DFT results

| Compound | Case | Theory | Remark | Static permittivity perpendicular to c (at fixed strain) | Static permittivity along c (at fixed strain) |
|---|---|---|---|---|---|
| wurtzite ZnO co-doped with Li (25% of cation sites) and B (25% of cation sites) | unstressed, disorder represented by a single Zn$_{24}$Li$_{12}$B$_{12}$O$_{48}$ quasirandom cell | r2SCAN+rVV10 | not checked against measurements | 8.26 | 11.02 |
| wz-AlN with La on 8.33% of all cation sites, added plane by plane to adjacent (0001) layers | supercell of Al$_{44}$La$_{4}$N$_{48}$, σ$_{ij}$ = 0 for all components | r2SCAN+rVV10 | - | 9.67 | 10.96 |
| wurtzite polymorph of ZnO | (0001) growth plane, -3% biaxial strain | r2SCAN+rVV10 | not checked against measurements | 8.40 | 8.94 |
| wurtzite Al$_{0.75}$Sc$_{0.25}$N:Si with 6.25% cation-site substitution and 2.08% of cation sites vacant for charge compensation | (0001) film, in-plane biaxial strain -1%, a single quasi-random Al$_{32}$Sc$_{12}$Si$_{3}$N$_{48}$ configuration | r2SCAN+rVV10 | not checked against measurements | 9.15 | 11.85 |
| w-AlN:Er with Er at 16.7% of cation sites | unstressed, disorder represented by a single Al$_{40}$Er$_{8}$N$_{48}$ quasirandom cell | LDA | - | 9.20 | 11.45 |
| wurtzite AlN co-doped with Zn (16.7% of cation sites) and Hf (16.7% of cation sites) | (0001) film, in-plane biaxial strain -2%, a single quasi-random Al$_{32}$Zn$_{8}$Hf$_{8}$N$_{48}$ configuration | PBEsol | not checked against measurements | 9.92 | 12.80 |
| wurtzite Al0.83Sc0.17N with Y on 8.33% of the cation sites | stress-free, one quasi-random Al36Sc8Y4N48 cell | HSE06 | - | 9.11 | 12.05 |
| wurtzite AlN co-doped with Ca (8.33% of cation sites) and Si (8.33% of cation sites) | (0001) film, in-plane biaxial strain -1%, a single quasi-random Al$_{40}$Ca$_{4}$Si$_{4}$N$_{48}$ configuration | PBEsol | not checked against measurements | 8.76 | 10.47 |
| wurtzite ZnO co-doped with Na (8.33% of cation sites) and Y (8.33% of cation sites) | unstressed, disorder represented by a single Zn$_{40}$Na$_{4}$Y$_{4}$O$_{48}$ quasirandom cell | LDA | not checked against measurements | 9.62 | 11.54 |
| phosphorus-substituted AlN in the wurtzite structure at an anion-site concentration of 8.33% | supercell of Al$_{48}$P$_{4}$N$_{44}$, σ$_{ij}$ = 0 for all components | r2SCAN+rVV10 | - | 8.41 | 10.60 |
| w-GaN:Y with Y at 16.7% of cation sites | (0001) film, in-plane biaxial strain +1%, a single quasi-random Ga$_{40}$Y$_{8}$N$_{48}$ configuration | r2SCAN+rVV10 | not checked against measurements | 10.90 | 12.94 |
| w-AlN:B with B at 20.8% of cation sites | unstressed, disorder represented by a single Al$_{38}$B$_{10}$N$_{48}$ quasirandom cell | r2SCAN+rVV10 | - | 8.82 | 10.56 |
| w-ZnO:Mg with Mg at 50% of cation sites | unstressed, disorder represented by a single Zn$_{24}$Mg$_{24}$O$_{48}$ quasirandom cell | r²SCAN | not checked against measurements | 6.76 | 7.83 |
| wurtzite GaN with La on 25% of the cation sites | stress-free, one quasi-random Ga36La12N48 cell | r²SCAN | not checked against measurements | 14.74 | 17.23 |
| wurtzite Ga0.75Sc0.25N with In on 16.7% of the cation sites | stress-free, one quasi-random Ga28Sc12In8N48 cell | LDA | not checked against measurements | 11.02 | 13.09 |
| wurtzite GaN with 12.5% Be on the cation sublattice compensated by V_N on 4.17% of N sites | unstressed, disorder represented by a single Ga$_{42}$Be$_{6}$N$_{46}$ quasirandom cell | r²SCAN | not checked against measurements | 9.33 | 10.27 |
| w-GaN:B with B at 12.5% of cation sites | unstressed, disorder represented by a single Ga$_{42}$B$_{6}$N$_{48}$ quasirandom cell | HSE06 | not checked against measurements | 9.62 | 10.96 |
| Y-doped wurtzite AlN with Y on 16.7% of cation sites, confined to alternate (0001) planes | supercell of Al$_{40}$Y$_{8}$N$_{48}$, σ$_{ij}$ = 0 for all components | LDA | - | 9.68 | 10.79 |
| wurtzite GaN with Sr on 4.17% of the cation sites and Zr on 4.17% of the cation sites | stress-free, one quasi-random Ga44Sr2Zr2N48 cell | r2SCAN+rVV10 | not checked against measurements | 10.21 | 11.73 |
| wurtzite ZnO with Li on 8.33% of the cation sites and Al on 8.33% of the cation sites | stress-free, one quasi-random Zn40Li4Al4O48 cell | LDA | not checked against measurements | 9.04 | 10.05 |
| wurtzite GaN co-doped with Mg (25% of cation sites) and Si (25% of cation sites) | unstressed, disorder represented by a single Ga$_{24}$Mg$_{12}$Si$_{12}$N$_{48}$ quasirandom cell | r²SCAN | not checked against measurements | 9.44 | 10.29 |
| wurtzite GaN co-doped with Mg (25% of cation sites) and Ta (12.5% of cation sites) | unstressed, disorder represented by a single Ga$_{30}$Mg$_{12}$Ta$_{6}$N$_{48}$ quasirandom cell | PBEsol | not checked against measurements | 10.97 | 12.83 |
| wurtzite GaN with Sc on 29.2% of the cation sites | stress-free, one quasi-random Ga34Sc14N48 cell | r2SCAN+rVV10 | not checked against measurements | 10.52 | 12.70 |
| wurtzite AlN with Mg on 8.33% of the cation sites and Si on 8.33% of the cation sites | (0001) film at +1% biaxial strain, one quasi-random Al40Mg4Si4N48 cell | r2SCAN+rVV10 | not checked against measurements | 8.13 | 9.50 |